Simulation summary

When the (10-10) hexagonal CoPd surface (space group P63/mmc) (4.6 Å thick film) is calculated with PBEsol, the net magnetic moment is 1.14 μB per atom.